Computed values

Within PBE0-D3(BJ)/SMD//B3LYP-D4, HF2⁻-induced Si–Si cleavage of Si(SiH3)(OH)2-SiH3 in water (cluster model for Si) (etchant 1 mol dm⁻³, 1 additional explicit solvent water, associative mechanism) (remark: this method missed its lab check; with so few waters the separated reactants lie too high, so the etchant seems too reactive) is found to have a G_rel of the reactant complex (RC) at 25 °C, with the infinitely separated reactants set to zero of 3.4 kJ/mol, a Gibbs free energy at 25 °C of adduct intermediate Int1 referenced to the infinitely separated reactants of 29.3 kJ/mol, a Gibbs free energy of TS2 (Si–Si bond cleavage) relative to the separated reactants at 25 °C of 58.5 kJ/mol, a G_rel of intermediate 2 after bond scission and attachment of a new group to the center (25 °C, reference: separated reactants) of 33.8 kJ/mol, a G_rel of the 3rd TS (2 H transfers, T = 25 °C, separated reactants as reference) of 37.5 kJ/mol and a G(product complex) − G(separated reactants) at 25 °C of -85.8 kJ/mol.